DFT results

Within RPBE on rescaled r²SCAN geometries, a free-standing 0.98 nm diameter [001] nanowire of Cu<sub>3</sub>Al in Pmmn, no. 59 (stoichiometry Al<sub>7</sub>Cu<sub>21</sub>, 28 atoms per cell along the wire, b longer than a) is found to have a g(E<sub>F</sub>), electronic density of states per atom at the Fermi level of 0.310 states/(eV atom). Within RPBE on rescaled r²SCAN geometries, a free-standing 1.17 nm thick (001) film of moly disilicide in I4/mmm, no. 139 (9-atomic-layer slab, Si-terminated on both sides, unrelaxed spacing of 1.29 Å to the subsurface Mo layer, ordered N adlayer of 9.7 atoms/nm² on the top surface) is found to have a density of states at the Fermi energy per conductor atom of 0.388 states/(eV atom). Within PBEsol on rescaled r²SCAN geometries, a free-standing 0.24 nm thick (110) film of ScAl in Pm-3m, no. 221 (1-atomic-layer slab) (remark: the relaxation wasn't fully converged) is found to have a g(E<sub>F</sub>), electronic density of states per atom at the Fermi level of 1.55 states/(eV atom). Within PBEsol, randomly placed Ti atoms on Ir sites in iridium in Fm-3m, no. 225 (12.0 defects per 100 lattice sites) is found to have a g(E<sub>F</sub>), electronic density of states per atom at the Fermi level of 0.83 states/(eV atom). Within PBEsol, randomly placed Re atoms on Mo sites in molybdenum in Im-3m, no. 229 (25.0 defects per 100 lattice sites) is found to have a g(E<sub>F</sub>), electronic density of states per atom at the Fermi level of 0.85 states/(eV atom). Within r²SCAN, a free-standing 0.97 nm diameter [0001] nanowire of Pt<sub>2</sub>Al<sub>3</sub> in P-3m1, no. 164 (24 atoms/cell, cell formula Al<sub>14</sub>Pt<sub>10</sub>) is found to have a g(E<sub>F</sub>), electronic density of states per atom at the Fermi level of 0.328 states/(eV atom). A free-standing 2.94 nm thick (11-20) film of tantalum(III) nitride in P-6m2, no. 187 (thickness of 20 atomic planes) was studied in PBEsol on rescaled r²SCAN geometries, where its g(E<sub>F</sub>), electronic density of states per atom at the Fermi level equals 0.149 states/(eV atom). Within LDA on PBEsol geometries, randomly placed Ta atoms on Sc sites in Al3Sc in Pm-3m (12.0 per 100 lattice sites, or 48% of the Sc sites) is found to have a g(E<sub>F</sub>), electronic density of states per atom at the Fermi level of 0.45 states/(eV atom). Randomly placed Co atoms on Si sites in CoSi2 in Fm-3m (12.1 per 100 lattice sites, or 18% of the Si sites, begun with parallel moments) was studied in LDA on PBEsol geometries, where its g(E<sub>F</sub>), electronic density of states per atom at the Fermi level equals 0.65 states/(eV atom). Within RPBE on rescaled r²SCAN geometries, a free-standing 1.24 nm thick (111) film of titanium disilicide in Fddd, no. 70 (shortest axis a, longest axis c, slab of 20 atomic planes terminated by Si on both sides, cut 0.28 Å above the next Si plane, top face carrying an ordered H layer at 4.4 atoms nm⁻²) is found to have a density of states at the Fermi energy per conductor atom of 0.417 states/(eV atom). Randomly placed Mg atoms on Al sites in rhodium aluminide in Pm-3m, no. 221 (concentration 12% on the aluminum sublattice, 6.1 per 100 sites overall) was studied in r²SCAN on PBEsol geometries, where its g(E<sub>F</sub>), electronic density of states per atom at the Fermi level equals 0.12 states/(eV atom). Within PBEsol on rescaled r²SCAN geometries, a free-standing 1.21 nm diameter [110] nanowire of Ru<sub>2</sub>Al<sub>3</sub> in I4/mmm, no. 139 (37 atoms/cell, cell formula Al<sub>22</sub>Ru<sub>15</sub>) (remark: functionals differ widely on its moments) is found to have a g(E<sub>F</sub>), electronic density of states per atom at the Fermi level of 0.526 states/(eV atom).